Calculated properties

| Formula | Case | Theory | Remark | Result |
|---|---|---|---|---|
| Sc/F co-substituted rutile TiO<sub>2</sub> (2 Ti-site Sc and 2 O-site F per 8 f.u.) | energetically most favorable arrangement found, stress-free (P1), referred to the ideal rutile cell with a ≤ b | GGA-PBEsol | not checked against measurements; the cell is polar, so this may be a frozen ferroelectric's response; undoped rutile TiO2 comes out much too soft; includes local shifts around the defects | ionic polarization P<sub>ion</sub> (nominal charges) 17.0 μC cm⁻² |
| low-density a-InGaZnO<sub>4</sub> (ρ = 5.53 g/cm³) | O atom (bonded to 2 In, 1 Ga and 1 Zn; 3.03 Å from the defect) at an O vacancy holding one H (charge +1; as H on metal; the missing O was bonded to 1 In, 1 Ga and 1 Zn; nearest metals Ga at 1.7 Å, Zn at 2.0 Å, In at 2.3 Å, Ga at 2.8 Å and Ga at 3.3 Å) | LAK on r2SCAN geometries | such values missed their lab check; a learned potential made the glass; includes a lasting rearrangement of the glass | ¹⁷O quadrupolar coupling constant C_Q -1.71 MHz |
| CoSi<sub>2</sub> deposition on silicon-terminated CoSi<sub>2</sub>(111) by thermal ALD with alternating pulses of Co[MeC(NMe)2]2 (first) and SiH<sub>3</sub>CH<sub>3</sub> | doses: 10 Pa for 2 s then 100 Pa for 10 s, with 5 s purges, Me-amd: N,N'-dimethylacetamidinate | a mean-field microkinetic model on optB88-vdW//rev-vdW-DF2 (worse than guessing on published processes) | this model missed its lab check; growth from the precursor alone may be false; the precursor already loosens a ligand as it lands; the model has no sink for the precursor's carbon, so any that stays limits growth; self-limited growth; the amount may depend on the film's assumed reach | net Co deposition per ALD cycle at 300 °C 24 atoms/nm²; net Si deposition per ALD cycle at 300 °C 49 atoms/nm² |
| gaseous PMe2(OSiMe3) | name: dimethyl(trimethylsiloxy)phosphine | binary-encounter-Bethe (BEB) theory on Hartree-Fock orbitals with an ωB97M-V threshold | not checked against measurements | total electron-impact ionization cross section at the peak 22.1 Å²; E(σ<sub>max</sub>) for electron-impact ionization 74 eV |
| the gas-phase reaction RuF5 + SiH4 → RuHF4 + SiH3F | - | transition-state theory on ωB97M-V//PBE0-D3(BJ) | not checked against measurements; the reactants first form a complex; oxidative addition wasn't searched; at the collision or kT/h limit | log10 of the pseudo-first-order rate constant in s⁻¹ at 100 Pa of co-reactant and 300 °C 6.8 |
| H<sub>2</sub>S on fluorinated α-Al<sub>2</sub>O<sub>3</sub>(1-102) (8.2 terminal and 8.2 bridging F per nm²) | coverage 0.82 × 10¹⁴ cm⁻², molecular state | r2SCAN+rVV10 | the surface is metastable, as it has a lower form; a bond of the surface opens | q<sub>ads</sub> (Bader, net) 0.11 e; ΔE<sub>vac</sub> on adsorption -1.39 eV |
| pristine (100) surface of TiN | reaction MoCl5 → MoCl4* + Cl* at a full inhibitor layer of aniline (bound by aniline → C6H6N* + ½ H2; 4.5 per nm²), less one molecule per cell,, cell footprint 1.78 nm², gas pressure set to 10 Pa | transition-state theory on optB88-vdW//r2SCAN+rVV10 | not checked against measurements; from a constrained structure, not a true saddle; the adsorbed precursor is ionized, so this holds only at about one per cell; the top may be a constrained point on the way into the layer; with estimated vibrations | lg(r<sub>net</sub> / s⁻¹) per site, competing pathways excluded, T = 250 °C 4.1; lg(r<sub>net</sub> / s⁻¹) per site, competing pathways excluded, T = 400 °C 4.1; lg(r<sub>net</sub> / s⁻¹) per site, competing pathways excluded, T = 550 °C 4.0 |
| gas-phase dissociative ionization e⁻ + AlH2(SMe) → AlH2 + SMe⁺ + 2 e⁻ | - | CCSD(T)//ωB97X-D3(BJ) | not checked against measurements | thermochemical threshold E<sub>th</sub>(0 K) 13.12 eV |